Calculated properties

With DD-PBE0 on HSE06 geometries, we obtain for W_Hf-Sr_Hf in monoclinic hafnium oxide (P2_1/c) (charge -1, spin 1/2, about C1 symmetry, nucleus: W with 7 O at 1.88 to 2.23 Å, part of the defect and with the most spin) (remark: transition-metal guests' couplings missed their lab check; the orbital term is left out, and may be large; the isotropic part lacks core polarization) an anisotropic ¹⁸³W hyperfine coupling constant b (A∥ = a + 2b) of -32.1 MHz. With HSE, we obtain for interstitial W in α-Al2O3 (R-3c) (charge +2, spin 1, about S6 symmetry, nucleus: W with 6 O at 2.08 Å and 2 Al at 2.31 Å, part of the defect and with the most spin) (remark: transition-metal guests' couplings missed their lab check; the orbital term is left out, and may be large; the isotropic part lacks core polarization; in a test radical the isotropic part was over 25% off the all-electron value) an anisotropic ¹⁸³W hyperfine coupling constant b (A∥ = a + 2b) of -10.0 MHz. Calculations on W_Hf-La_Hf in HZO (HfZrO4) (Pc) (polar orthorhombic phase, Hf and Zr in alternate (001) planes, charge -2, spin 3/2, about C1 symmetry, nucleus: W with 6 O at 2.07 to 2.19 Å, part of the defect and with the most spin) with DD-PBE0 on HSE06 geometries (remark: transition-metal guests' couplings missed their lab check; the orbital term is left out, and may be large; the isotropic part lacks core polarization) yield an anisotropic ¹⁸³W hyperfine coupling constant b (A∥ = a + 2b) of -2.53 MHz. Calculations on the point defect W_Si in 3C-silicon carbide (F-43m) (3C polytype, charge 0, spin 1, about Td symmetry, nucleus: W with 4 C at 2.03 Å, part of the defect and with the most spin) with HSE (remark: transition-metal guests' couplings missed their lab check; the orbital term is left out, and may be large; the isotropic part lacks core polarization; in a test radical the isotropic part was over 25% off the all-electron value) yield an anisotropic ¹⁸³W hyperfine coupling constant b (A∥ = a + 2b) of 0.00 MHz.